Computed values

Zr4O5N2 (Cc, no. 9); r²SCAN; computed bandgap: 3.00 eV
chalcopyrite copper aluminum ditelluride; HSE06+D3; computed bandgap: 2.26 eV; vs observed: band gap = 2.06 eV (approximate)
ordered CaLaTe0.5Se1.5 (R-3m, no. 166); r²SCAN+rVV10; computed bandgap: 0.00 eV
KZn2ScO4 (R-3m, no. 166); HSE06; computed bandgap: 3.97 eV
K3Tc4O12 (P23, no. 195); r²SCAN+rVV10; computed bandgap: 0.00 eV
La3Al5O12 (Ia-3d, no. 230); HSE06; computed bandgap: 5.20 eV
NaCdSb (Pnma, no. 62); HSE06; computed bandgap: 0.61 eV
ordered PbAs0.25P0.75 (P-3, no. 147); r²SCAN+rVV10; computed bandgap: 0.63 eV